Simulation summary

HSE06 predicts that tetragonal Nb2Pt (I4/mcm) (P = 12 GPa) has a volume of 16.7 Å³ per atom. HSE06 gives Ag2Au (I4/mmm) (remark: without LO-TO splitting) a highest zone-center phonon frequency of 143 cm⁻¹. MACE-MPA-0 (machine-learned potential) gives hexagonal BaLaZn4 (P6/mmm) a formation energy of -0.31 eV per atom. PET-OMat-S (machine-learned potential) gives L21 MnFe2Si (-1.5% strain applied along the [001] axis) a lowest optical phonon at the zone centre (negative if imaginary) of 269.6 cm⁻¹. HSE06 predicts that orthorhombic chromium disilicide (Fddd) (+3% equibiaxial strain in (001)) has a lowest optical phonon at the zone centre (negative if imaginary) of 179.1 cm⁻¹. PBEsol predicts that tetragonal La5Ag (P4/mmm) (+2% equibiaxial strain in (110)) has a calculated band gap of 0.00 eV. DD-r2SCANH predicts that rhombohedral HgBe3S3Se (R3m) (-2% strain applied along the [11-20] axis) has a calculated smallest direct gap of 2.471 eV. PBEsol predicts that cubic TiS2 (Fd-3m) has a longitudinal speed of sound in a polycrystal of 5.315 km/s, a transverse speed of sound in a polycrystal of 3.066 km/s and an elastic Debye temperature of 383.2 K. Experiment gives TiS2 (P-3m1) a Debye temperature of 234 K (powder, calorimetric, from T^3 term, counting one atom per formula unit, low-temperature heat capacity). PBEsol+D3(BJ) predicts that triclinic Zn6Se2TeS3 (P1) has a calculated smallest direct gap of 1.621 eV. BLYP predicts that rhombohedral PtNi2Si4 (R-3m) (P = 9 GPa) has a volume of 13.9 Å³ per atom. HSE06 gives trigonal SrSbBiO6 (P312) (+3% strain applied along the [11-20] axis) a calculated smallest direct gap of 3.280 eV. PBEsol gives SrPb2SnO (P4/mmm) (on the lattice of Ba2SrSnO) a calculated band gap of 0.00 eV. SOGGA predicts that cubic TaMo2 (Fd-3m) has a Poisson's ratio (Hill average) of 0.389, a longitudinal speed of sound in a polycrystal of 5.205 km/s, a transverse speed of sound in a polycrystal of 2.220 km/s and an elastic Debye temperature of 293.2 K. r2SCAN+D3(BJ) gives trigonal NbSnPtS6 (P3m1) a density of 5.407 g/cm³, a mean distance to the nearest neighbour of 2.474 Å, a lattice constant a of 3.529 Å, a lattice constant c of 17.06 Å and a mean distance from the Nb site to its 6 nearest neighbours of 2.505 Å. TM gives hexagonal SnGe (P63mc) (remark: doubtful: the cell isn't fully relaxed) a volume of 28.2 Å³ per atom. r2SCAN+D3(BJ) gives monoclinic Sn5PbAs6 (Cm) a formation energy of -0.04 eV per atom.